First-principles data

Pd$_5$Ti$_2$Zr in No. 44 was studied in PET-OMat-S (machine-learned potential) (remark: doubtful: the cell and its end members may not have kept one structure), where its ΔH$_{mix}$ relative to Ti$_3$Pd$_5$ (P4/mmm) and Zr$_3$Pd$_5$ (P4/mmm) equals 12.41 meV atom⁻¹.